Simulation summary

When F on O's site next to interstitial F in monoclinic ZrO2 (P21/c) (charge -1, spin 1/2, on the O site with 3 Zr at a mean 2.09 Å, about C1 symmetry, nucleus: Zr with 7 O at 2.05 to 2.21 Å, 4.08 Å from the atom with the most spin) is calculated with PBEsol on HSE06 geometries (remark: not checked against measurements), the C$_{Q}$(⁹¹Zr) is -22.7 MHz. When a nearest-neighbor W$_{\mathrm{Hf}}$–H$_{\mathrm{i}}$ pair in ordered Hf$_{0.5}$Zr$_{0.5}$O$_{2}$ (Pc) (polar orthorhombic phase, Hf and Zr in alternate (001) planes, charge -2, spin 1/2, about C1 symmetry, nucleus: Zr with 7 O at 2.03 to 2.35 Å, 3.76 Å from the atom with the most spin) is calculated with DD-PBE0 on HSE06 geometries (remark: not checked against measurements), the C$_{Q}$(⁹¹Zr) is 25.8 MHz. We ran r2SCAN on HSE06 geometries on a nearest-neighbor Zr$_{\mathrm{Al}}$–Zr$_{\mathrm{Al}}$ pair in w-AlN (charge +1, spin 1/2, about Cs symmetry, nucleus: Zr with 4 N at 2.04 to 2.09 Å, part of the defect and with the most spin, mean of 2 alike) (remark: not checked against measurements) and found that its C$_{Q}$(⁹¹Zr) is 35.4 MHz. When a nearest-neighbor Sc$_{\mathrm{Hf}}$–Zr$_{\mathrm{Hf}}$ pair in baddeleyite-type HfO$_{2}$ (charge +1, spin 1, about C1 symmetry, nucleus: Zr with 7 O at 2.04 to 2.28 Å, part of the defect, 4.53 Å from the atom with the most spin) is calculated with DD-PBE0 on HSE06 geometries, the C$_{Q}$(⁹¹Zr) is -18.1 MHz and the Voronoi atomic spin population ρ is -0.002 electrons.